{"formula": "(100)-oriented orthorhombic HfO2 on amorphous SiO2", "case": "O atom (bonded to 2 Si at 1.62 Å with an angle of 121°; 6.2 Å into the amorphous SiO2 from the interface) in a stack", "xc": "HSE06 ΔSCF", "remark": "atoms' shifts narrowly missed their lab check; one small model of the interface; includes this model's interface dipole", "O 1s BE shift (vs. mean line inside orthorhombic HfO2) [eV]": 1.69}
{"formula": "clean (110) facet of W", "case": "methoxo(methyl)bis(methylcyclopentadienyl)hafnium adsorbed on a full inhibitor layer of bis(dimethylamino)dimethylsilane (bound by SiMe2(NMe2)2 → SiC4H12N* + C2H6N*; 1.3 per nm²), cell footprint 1.48 nm², gas pressure set to 10 Pa", "xc": "transition-state theory on rev-vdW-DF2//r2SCAN+rVV10", "remark": "not checked against measurements; with estimated vibrations", "base-10 logarithm of the equilibrium fractional coverage of the intact adsorbate at 250 °C, without reactions": -9.3}
{"formula": "ion-pair production in the gas phase (e + GeH(OH)2 → GeH(OH)⁺ + OH⁻ + e)", "xc": "PBE0-D3(BJ)//ωB97X-D3(BJ)", "remark": "not checked against measurements", "thermodynamic threshold (T = 0 K) [eV]": 10.11}
{"formula": "pseudomorphic V overlayer on bare TiN(111)-Ti", "xc": "GGA-PBEsol", "remark": "the same calculation in r2SCAN+rVV10 missed its lab check on wetting; the slab's magnetism may be an artefact; a layer relaxed to another structure in this method", "per-atom energy of added monolayer 2 with the unstrained bulk metal as zero [eV]": -0.15, "per-atom energy of added monolayer 3 with the unstrained bulk metal as zero [eV]": 0.47}
{"formula": "amorphous InGaZnO4 (cooled at 3 K/ps)", "case": "O atom (neighbours Zn at 1.98 Å (which has 4 O), In at 2.13 Å (6 O), Ga at 2.18 Å (5 O), In at 2.20 Å (6 O)), defect-free, quenched sample 1, 1 eV broadening, energy scale calibrated to ZnO's measured peak", "xc": "r2SCAN with a full core hole", "remark": "such values missed their lab check; a learned potential made the glass", "O K-edge absorption onset at a cross section of 0.25 Mb [eV]": 532.13, "O K-edge XAS intensity-weighted average energy (IWAE, 528–548 eV) [eV]": 538.20, "position of the 1st of 2 absorption peaks at the O K edge [eV]": 533.8, "photon energy of O K-edge absorption peak 2 of 2 [eV]": 538.6}
{"formula": "bare monoclinic HfO2(001)", "case": "ordered monolayer of the amine C4H11N (R-NH2 → RNH2*, R = butyl)", "xc": "BEEF-vdW on rev-vdW-DF2 geometries", "remark": "not checked against measurements; a small difference, which magnifies errors; at one density or more, includes a rearrangement of the surface", "reaction energy per additional molecule as coverage goes from 2.53 to 3.79 nm⁻² (negative if favourable) [eV]": -0.9}
{"formula": "shorted parallel-plate capacitor made of (0001)-oriented WZ ZnO and (111)-oriented, silicon-terminated NiSi2 electrodes", "case": "8 cation planes thick, fluorite-type NiSi2 strained to fit the film, abrupt single-domain model, at the interface that the polarization points toward", "xc": "r2SCAN+rVV10", "remark": "not checked against measurements", "interfacial Zn–Si contact density (Zn in the film, Si in the electrode) [per nm²]": 8.3, "length of the shortest contact between zinc in the film and silicon in the electrode [Å]": 2.44, "mean contact distance between the film's zinc and the electrode's silicon atoms [Å]": 2.45, "interfacial Zn–Ni contact density (Zn in the film, Ni in the electrode) [per nm²]": 2.8, "length of the shortest contact between zinc in the film and nickel in the electrode [Å]": 2.68, "mean contact distance between the film's zinc and the electrode's nickel atoms [Å]": 2.68}
{"formula": "gaseous (tert-butylimido)tris(diethylamido)niobium (Nb(NtBu)(NEt2)3)", "case": "C atom (bonded to N and 3 C), in the isolated-molecule limit", "xc": "PBEsol ΔSCF on r2SCAN+rVV10 geometries", "remark": "its lab check passed, but lacked some of these elements", "binding energy E_b of the carbon 1s level with respect to the vacuum level on a scale anchored to one measured peak [eV]": 290.94, "carbon 1s core-electron binding energy shift (ΔCEBE) from C bonded to 4 H in gaseous CH4 [eV]": 0.10}